Simulation summary

Ge4 Y5 (Cmce), relaxed using the r2SCAN functional, b the shortest axis and a the longest | LAK | v_F (Fermi-surface average) 3.69 ×10⁵ m/s
thallium (Fm-3m), DFT-r2SCAN optimised crystal structure | r2SCAN (remark: the lattice has imaginary phonons at 295 K in one or more functionals) | v_F (Fermi-surface average) 13.3 ×10⁵ m/s
C1 Nb2 P1 (P6₃/mmc), DFT-r2SCAN optimised crystal structure | r²SCAN+SOC | v_F (Fermi-surface average) 6.62 ×10⁵ m/s
YPd2Al (P63/mmc), r2SCAN structure | r²SCAN+SOC | v_F (Fermi-surface average) 6.25 ×10⁵ m/s
Ca1 Mo6 S8 (R-3), DFT-r2SCAN optimised crystal structure | PBEsol | v_F (Fermi-surface average) 1.74 ×10⁵ m/s
BaNiSn3 (I4mm), r2SCAN structure | r2SCAN | v_F (Fermi-surface average) 7.03 ×10⁵ m/s
Nb2OsB2 (P4/mnc), r2SCAN structure | r2SCAN | v_F (Fermi-surface average) 3.24 ×10⁵ m/s
B1 hafnium carbide, DFT-r2SCAN optimised crystal structure | LAK | v_F (Fermi-surface average) 8.06 ×10⁵ m/s
TiPdSi (Pnma), r2SCAN structure, axes b < a < c | HSE06 | v_F (Fermi-surface average) 2.99 ×10⁵ m/s
Ti2SnC MAX phase (P63/mmc), r2SCAN structure | LAK | v_F (Fermi-surface average) 6.00 ×10⁵ m/s
Si1 Ta2 V3 (P6₃/mmc), DFT-r2SCAN optimised crystal structure | LAK | v_F (Fermi-surface average) 2.75 ×10⁵ m/s
Ca2 Ge2 Sn1 (P4/mbm), DFT-r2SCAN optimised crystal structure | LAK | v_F (Fermi-surface average) 6.91 ×10⁵ m/s
Lu1 Ni2 Si2 (I4/mmm), DFT-r2SCAN optimised crystal structure | r2SCAN | v_F (Fermi-surface average) 5.38 ×10⁵ m/s
Sr2Rh5B4 (Fmmm), r2SCAN structure, axes a < b < c | PBEsol | v_F (Fermi-surface average) 4.09 ×10⁵ m/s
barium monosilicide (Cmcm), after r2SCAN structural relaxation, unit cell with c < a < b | PBEsol | v_F (Fermi-surface average) 4.22 ×10⁵ m/s
As3 W2 (C2/m), relaxed using the r2SCAN functional, b the shortest axis and a the longest | r2SCAN | v_F (Fermi-surface average) 3.60 ×10⁵ m/s
Ir1 Zr1 (Cmcm), relaxed using the r2SCAN functional, a the shortest axis and b the longest | HSE06 | v_F (Fermi-surface average) 7.22 ×10⁵ m/s
palladium triphosphide (Im-3), DFT-r2SCAN optimised crystal structure | HSE06 | v_F (Fermi-surface average) 3.52 ×10⁵ m/s
Ag3 Al2 La1 (P6/mmm), DFT-r2SCAN optimised crystal structure | r²SCAN+SOC | v_F (Fermi-surface average) 5.80 ×10⁵ m/s
B2 NiAl (Pm-3m), r2SCAN structure | PBEsol | v_F (Fermi-surface average) 7.72 ×10⁵ m/s
Al6 Ru1 (Cmcm), structure optimized with r2SCAN, axes chosen so that c > a > b | HSE06 | v_F (Fermi-surface average) 6.49 ×10⁵ m/s
O1 Ti3 (P-31c), DFT-r2SCAN optimised crystal structure | HSE06 | v_F (Fermi-surface average) 1.91 ×10⁵ m/s
Nb5 P4 Pd4 (I4/m), DFT-r2SCAN optimised crystal structure | r2SCAN | v_F (Fermi-surface average) 3.29 ×10⁵ m/s
β-NbPd₃ (Pmmn), after r2SCAN structural relaxation, unit cell with c < a < b | LAK | v_F (Fermi-surface average) 4.15 ×10⁵ m/s
Ag2 Al1 Sc1 (Fm-3m), DFT-r2SCAN optimised crystal structure | HSE06 | v_F (Fermi-surface average) 7.73 ×10⁵ m/s
Co1 P1 Zr1 (Pnma), structure optimized with r2SCAN, axes chosen so that c > a > b | HSE06 (remark: its Fermi surface is small, so slight doping could change this greatly) | v_F (Fermi-surface average) 3.35 ×10⁵ m/s
CaZnSn (P63/mmc), r2SCAN structure | HSE06 (remark: its Fermi surface is small, so slight doping could change this greatly) | v_F (Fermi-surface average) 5.90 ×10⁵ m/s
molybdenum antimonide (Im-3m), DFT-r2SCAN optimised crystal structure | LAK | v_F (Fermi-surface average) 2.52 ×10⁵ m/s
In1 Rh1 Y1 (P-62m), DFT-r2SCAN optimised crystal structure | LAK | v_F (Fermi-surface average) 4.34 ×10⁵ m/s
LaAg2In (Fm-3m), r2SCAN structure | PBEsol (remark: the lattice has imaginary phonons at 295 K in one or more functionals) | v_F (Fermi-surface average) 6.54 ×10⁵ m/s
orthorhombic ruthenium diboride, relaxed using the r2SCAN functional, a the shortest axis and b the longest | HSE06 | v_F (Fermi-surface average) 6.68 ×10⁵ m/s
TlMo6Se8 (R-3), r2SCAN structure | LAK | v_F (Fermi-surface average) 1.64 ×10⁵ m/s